Crystal  System  Theory  Remark  Adsorption energy relative to that on the clean surface (positive = destabilized) [eV]
adsorbed SiI₂ on CoSi(100) (mixed Co/Si termination, O precoverage 7.7 nm⁻²)  simulation cell of 1.17 nm² in the surface plane  r²SCAN+rVV10//rev-vdW-DF2  the same calculation in rev-vdW-DF2 missed its lab check on clean surfaces; the surface itself rearranges; the energy of spin polarization is rev-vdW-DF2's; the layer rearranges into a higher form than its reference, and a lower one may exist; an adsorbed state may be short-lived; the layer has a lower arrangement that the search missed; the slab's lower magnetic state isn't used  0.39
SiH₄* on O-precovered Mo(110), 10.7 O nm⁻²  simulation cell of 1.12 nm² in the surface plane  optB88-vdW//rev-vdW-DF2  the same calculation in rev-vdW-DF2 missed its lab check on clean surfaces; an adsorbed state may be short-lived; it may split as it lands; the layer has a lower arrangement that the search missed; it binds differently on the clean surface  1.58
RhCp(CO)2 adsorbed on Rh(111) precovered with 5.7 NH per nm²  simulation cell of 1.57 nm² in the surface plane  rev-vdW-DF2  this method missed its lab check on clean surfaces; it may split as it lands  0.72
Ru(EtCp)(dmpd) adsorbed on Ru(0001) precovered with 0.6 dmpd per nm²  1.59 nm² cell, dmpd: 2,4-dimethylpentadienyl  r²SCAN+rVV10//rev-vdW-DF2  the same calculation in rev-vdW-DF2 missed its lab check on clean surfaces; it binds differently on the clean surface  0.31
Mo(N(CH3)2)4 adsorbed on Si-terminated tetragonal MoSi2(112) precovered with 3.6 N(CH3)2 per nm²  simulation cell of 1.65 nm² in the surface plane  rev-vdW-DF2  this method missed its lab check on clean surfaces; an adsorbed state may be short-lived; it binds differently on the clean surface  0.97
NH₃ adsorbed on a (111) iridium surface already carrying 1.2 ethylcyclopentadienyl ligands per square nanometer  simulation cell of 1.61 nm² in the surface plane  rev-vdW-DF2  this method missed its lab check on clean surfaces; the clean surface's cell may differ in width  0.27
AlH3(N(CH3)3) adsorbed on Al/Ni-terminated NiAl(110) precovered with 2.4 acac per nm²  1.64 nm² cell, acac: acetylacetonate  RPBE//rev-vdW-DF2  the same calculation in rev-vdW-DF2 missed its lab check on clean surfaces; the clean surface's cell may differ in width  1.15
Cu(hfac)2 adsorbed on Al-terminated θ-CuAl2(001) precovered with 3.8 CH3 per nm²  1.83 nm² cell, hfac: hexafluoroacetylacetonate  optB88-vdW//rev-vdW-DF2  the same calculation in rev-vdW-DF2 missed its lab check on clean surfaces; the surface itself rearranges; it may split as it lands; the search may have missed a lower arrangement of the layer; it binds differently on the clean surface  0.36